Computed values

Compound & Space group & Theory & Remark & Result \\
\hline
LaGaGe & I4$_1$md, tetragonal & r2SCAN+SOC & - & cell volume per atom 23.4 Å³ per atom \\
Cu$_2$GaAlSe$_4$ & I$\bar{4}$, tetragonal & PBEsol+D3 & - & theoretical minimum direct band gap 0.749 eV \\
Ba$_5$Co$_2$BiO$_{10}$ & Cm, monoclinic & PBE+U & - & largest local spin magnetic moment μ$_{spin}$ 2.890 μ_B \\
Ag$_5$PS$_4$I$_2$ & Amm2, orthorhombic & DFT-PBEsol & without LO-TO splitting & maximum zone-center phonon frequency (no LO-TO splitting) 497 cm-1 \\